Simulation summary

| compound | symmetry | system | theory | remark | result | expt. |
|---|---|---|---|---|---|---|
| Na8IrPtO8 | #83 | ε_[110] = +3.6%, uniaxial | vdW-DF2 | doubtful: a missing or small moment may come from starting with too little spin, or none | electronic density of states near the Fermi level (within about 0.4 eV) 0.751 states/eV per atom | - |
| A-type La2O3 | - | - | DFT-PBE | - | lowest zone-center optical phonon frequency (negative if imaginary) 97.68 cm⁻¹; mean clamped-ion dielectric constant 4.757; static refractive index n(0) averaged over directions 2.181; double refraction (ne − no) -0.028 | electronic permittivity 4 (refractive index squared), refractive index 2.03 (at 589 nm, only one index listed) |
| ordered NaTa0.5Nb0.5O3 | #148 | - | mBJ | doubtful | effective mass of electrons 0.64 m_0 | - |
| TiSi2O6 | #5 | - | DFT-HSE06 | - | calculated lowest direct bandgap 5.910 eV | - |
| Hf2CN | #166 | - | DFT (LDA) | - | electronic density of states near the Fermi level (within about 0.2 eV) 0.229 states/eV per atom; average electron speed at the Fermi level 8.870 10⁵ m/s | - |
| HAsTe3 | #148 | - | PBE+D3(BJ) | - | ΔEf 0.2 eV/atom | - |
| Cd7SeSTe5 | Cm | - | DFT-r2SCAN | - | effective mass of electrons 0.09 m_0 | - |
| LaPd2As2 | #139 | - | revTPSS | - | electronic density of states near the Fermi level (within about 0.2 eV) 0.333 states/eV per atom | - |